DFT results

Compound; Space group; Functional; Result
SnAl₃Ru₄; Im3̄m, no. 229; PET-OMAD-S (machine-learned potential); "G_Hill 102.2 GPa; VRH Young's modulus 262.7 GPa; largest normal-mode wavenumber at the simulation cell's Brillouin-zone center 321.6 1/cm; alloy formation enthalpy from the Pm3̄m parent compounds RuAl and RuSn 3.398 meV/atom; polycrystalline Poisson's ratio ν (Hill average) 0.285; longitudinal sound speed in the polycrystalline material 6.158 km s⁻¹"
Lu₂MgC₂; P3̄m1, no. 164; PET-OMat-S (machine-learned potential); "G_Hill 46.32 GPa; VRH Young's modulus 122.1 GPa; second-order elastic constant C11 182.2 GPa; second-order elastic constant C12 87.21 GPa; second-order elastic constant C13 74.42 GPa; second-order elastic constant C33 170.6 GPa"
ZnGePSb; Cc, no. 9; PET-OMat-S (machine-learned potential); "G_Hill 34.93 GPa; VRH Young's modulus 86.84 GPa; largest normal-mode wavenumber at the simulation cell's Brillouin-zone center 339.5 1/cm; polycrystalline Poisson's ratio ν (Hill average) 0.243; longitudinal sound speed in the polycrystalline material 4.580 km s⁻¹; polycrystalline transverse sound velocity 2.668 km s⁻¹"
GaAu₂Sr; R3̄m, no. 166; PET-OMAD-S (machine-learned potential); "G_Hill 20.21 GPa; VRH Young's modulus 54.46 GPa; polycrystalline Poisson's ratio ν (Hill average) 0.347; longitudinal sound speed in the polycrystalline material 2.950 km s⁻¹; polycrystalline transverse sound velocity 1.426 km s⁻¹; θD from elastic constants 167.7 K"
MnHgSeTe; Cm; r2SCAN; "G_Hill 13.16 GPa; VRH Young's modulus 35.93 GPa; maximum spin magnetic moment on a single atom 4.461 μ_B; polycrystalline Poisson's ratio ν (Hill average) 0.364; longitudinal sound speed in the polycrystalline material 3.120 km s⁻¹; polycrystalline transverse sound velocity 1.441 km s⁻¹"
MoIrRuNb; Pmmm, no. 47; SevenNet-l3i5 (machine-learned potential); "G_Hill 57.22 GPa; VRH Young's modulus 159.9 GPa; polycrystalline Poisson's ratio ν (Hill average) 0.398; longitudinal sound speed in the polycrystalline material 5.137 km s⁻¹; polycrystalline transverse sound velocity 2.118 km s⁻¹; θD from elastic constants 285.0 K"
Hg₂SSe; I4̄2d, no. 122; PET-OMAD-S (machine-learned potential); "G_Hill 14.05 GPa; VRH Young's modulus 38.77 GPa; second-order elastic constant C11 63.21 GPa; second-order elastic constant C12 48.93 GPa; second-order elastic constant C13 49.07 GPa; second-order elastic constant C33 63.49 GPa"
Rh₄Sb₃AsSe₄; R3, no. 146; SevenNet-l3i5+D3(BJ) (machine-learned potential); "G_Hill 38.13 GPa; VRH Young's modulus 103.7 GPa; largest normal-mode wavenumber at the simulation cell's Brillouin-zone center 219.4 1/cm; alloy formation enthalpy from the P213 parent compounds RhSbSe and RhAsSe 10.34 meV/atom; polycrystalline Poisson's ratio ν (Hill average) 0.360; longitudinal sound speed in the polycrystalline material 4.543 km s⁻¹"